Simulation summary

## HfO2 (space group Pca21), Ta on Hf's site, charge -1, spin 1, about C1 symmetry, nucleus: Hf with 7 O at 2.05 to 2.23 Å, 3.42 Å from the atom with the most spin, mean of 2 alike
r2SCAN on HSE06 geometries results
remark: hardly checked against measurements for such a metal; the electron may be partly the host's own; the isotropic part lacks core polarization
A<sub>iso</sub>(¹⁷⁷Hf): 7.26 MHz
¹⁷⁷Hf dipolar HFC A<sub>dip</sub> (A∥ = A<sub>iso</sub> + 2A_dip): -0.25 MHz